Simulation summary

aqueous [TiF(OH)3(H2O)2] complex, distorted octahedral singlet complex / B3LYP-D4/C-PCM with no outer waters / r(Ti–F): 1.873 angstrom / smallest Ti–O bond length to a hydroxido ligand: 1.831 angstrom / longest Ti–OH bond: 1.875 angstrom / min. Ti–water bond length: 2.280 angstrom / d_max(Ti–OH2): 2.376 angstrom
aqueous [TiF(H2O)5]²⁺, octahedral, doublet / B3LYP-D4/C-PCM with no outer waters / r(Ti–F): 1.812 angstrom / min. Ti–water bond length: 2.083 angstrom / d_max(Ti–OH2): 2.166 angstrom